{"formula": "Sc3Ni8In", "sg": "P3m1", "xc": "GGA-PBEsol", "electronic DOS in a window of about ±0.4 eV centered on the Fermi energy [states/eV per atom]": 0.836}
{"formula": "BaSnS3(001) surface", "sg": "Pnma", "case": "7.3-Å-thick slab", "xc": "r2SCAN+D3(BJ)", "VBM depth below vacuum [eV]": 4.75}
{"formula": "Ca2NBr", "sg": "R-3m", "case": "(11-20) surface, 7.3 Å film", "xc": "rSCAN", "EA [eV]": 1.71}
{"formula": "Ir7Rh3", "sg": "P-1", "case": "Pt(Rh) defect (next to 12 Ir), 1 out of 9", "xc": "MACE-MPA-0 (machine-learned potential)", "substitution energy [eV]": 0.32}
{"formula": "Ca2AsH(100) surface", "sg": "P4/nmm", "case": "8.7-Å-thick slab", "xc": "PBEsol+D4+SOC", "VBM depth below vacuum [eV]": 2.88}
{"formula": "LaYNi4Ga2", "sg": "P-6m2", "xc": "r²SCAN", "lattice parameter a [angstrom]": 4.142, "c [angstrom]": 9.291}
{"formula": "GaAl3P2As2(11-20) surface", "sg": "P3m1", "case": "3.9-Å-thick slab", "xc": "LDA", "VBM depth below vacuum [eV]": 5.86}
{"formula": "HfNb5B4", "sg": "P4/m", "xc": "mBEEF", "electronic DOS in a window of about ±0.4 eV centered on the Fermi energy [states/eV per atom]": 0.394, "mixing energy relative to Nb3B2 and Hf3B2 in the P4/mbm structure [meV atom⁻¹]": 12.87}
{"formula": "beta-indium(II) selenide", "case": "Lu(In) defect, 1 out of 16", "xc": "HSE06+D3(BJ)", "substitution energy [eV]": -1.41}
{"formula": "geikielite (magnesium titanium trioxide)", "case": "Ag(Mg) defect, 1 out of 8", "xc": "AM05", "total spin moment ms of the cell [Bohr magnetons]": 0.999, "largest atomic spin magnetic moment [Bohr magnetons]": 0.399}
{"formula": "Sr3BSbO3", "sg": "P6_3/mmc", "case": "Se(Sb) defect, 1 out of 6", "xc": "PET-OMat-S (machine-learned potential)", "substitution energy [eV]": -1.24}
{"formula": "Ru2Si", "sg": "Pnma", "case": "Mn(Ru) defect (site 2 of 2), 1 out of 16", "xc": "PET-OMat-S (machine-learned potential)", "substitution energy [eV]": 0.12}
{"formula": "ZrTaAlC", "sg": "P6_3mc", "xc": "r²SCAN", "lattice parameter a [angstrom]": 3.179, "c [angstrom]": 14.29}
{"formula": "CsNaCuP", "sg": "P2_1/m", "case": "Sn(P) defect, 1 out of 8", "xc": "GGA-PBEsol", "substitution energy [eV]": 1.69}
{"formula": "CaScSe2(110) surface", "sg": "P4/mmm", "case": "11.2-Å-thick slab", "xc": "r²SCAN", "avg. NN distance rNN [angstrom]": 2.763, "film thickness (nucleus to nucleus) [angstrom]": 8.802, "minimum atomic pair distance r_min [angstrom]": 2.587}
{"formula": "MgCd2HgTe4", "sg": "Pm", "case": "neutral Mg(i) defect, supercell size: 32 atoms", "xc": "HSE06", "maximum host-atom displacement Δr_max [angstrom]": 2.735}